crystal; case; theory; remark; isotropic Al-27 hyperfine coupling constant of the atom with the largest spin density, charge state 0 [MHz]
Cl-containing O vacancy near the interface of Al2O3 on an As-terminated In0.5Ga0.5As(001) surface; 1.0 Å inside the amorphous Al2O3 layer from interface 1, the top As-terminated (001) In0.5Ga0.5As face; HSE06 hybrid DFT; "one site in one model; this method missed its lab check"; 516.1